First-principles data

r2SCAN predicts that a vacancy on the N sublattice paired with S substituting for N (V_N–S_N) in AlN (charge state -2) (remark: leaves out electrons in basins with no nucleus) has an atoms-in-molecules (AIM) charge of one aluminum atom 1.2 Å from the defect's center of 1.93 e, an average Bader charge of 2 Al atoms 2.3 Å from the defect center of 1.23 e, an average Bader charge of 2 Al atoms 2.7 Å from the defect center of 2.38 e, an average Bader charge of 2 N atoms 2.7 Å from the defect center of -2.41 e, an atoms-in-molecules (AIM) charge of one aluminum atom 3.2 Å from the defect's center of 2.08 e and an atoms-in-molecules (AIM) charge of one aluminum atom 3.3 Å from the defect's center of 2.38 e.